ordered NaBr₀.₇₅Cl₀.₂₅ (#221); GGA-PBE; mean electron effective mass: 0.33 electron masses
CuAu-ordered GaAlN2 (P-4m2), +0.8% biaxial strain in the (001) plane; LAK; volume: 11.2 Å³ per atom
rock-salt CaSe (Fm-3m), at 2 GPa; HSE; calculated band gap: 2.83 eV [measured: CaSe (NaCl type, Fm-3m) at ambient pressure: band gap = 3.85 eV (single crystal, 2 K, indirect, X conduction band to Gamma valence band)]
rock-salt strontium selenide, +1.5% uniaxial strain along [001]; GGA-PBE (remark: doubtful); mean electron effective mass: 0.37 electron masses